Simulation summary

Compound	System	Method	Remark	Result
W(CO)4 adsorbate on the silicon-terminated (112) face of tetragonal-phase WSi2	-	optB88-vdW//rev-vdW-DF2	the same calculation in rev-vdW-DF2 missed its lab check	formation energy ΔEf with respect to solid tungsten and gaseous CH4, H2O and H2 5.81 eV
gas-phase ZrH2Cl2 fragmenting into ZrH2Cl and atomic chlorine	-	CCSD(T)//ωB97X-D3(BJ)	not checked against measurements; a structure keeps a stray imaginary mode	bond dissociation energy D_0 5.22 eV
H-covered Si0.5Ge0.5(100)-(2×1) in which both atoms of every dimer carry one H each	Si2H6 adsorbed, 1.22 nm² surface unit cell, gas-phase pressure of 10 Pa	transition-state theory on HSE06-D3(BJ)//r2SCAN+rVV10	not checked against measurements; one random arrangement of the alloy	base-10 logarithm of the equilibrium fractional coverage of the intact adsorbate at 250 °C, without reactions -6.8
pristine C54-TiSi2(001)	MoO2Cl2 adsorbed on a full inhibitor layer of acetylacetone (enol) (bound by Hacac → C5H7O2* + H*; 2.6 per nm²), less one molecule per cell,, 1.57 nm² surface unit cell, gas-phase pressure of 10 Pa	transition-state theory on rev-vdW-DF2//r2SCAN+rVV10	not checked against measurements; the slab has a lower form; with estimated vibrations	base-10 logarithm of the equilibrium fractional coverage of the intact adsorbate at 400 °C, without reactions 0.0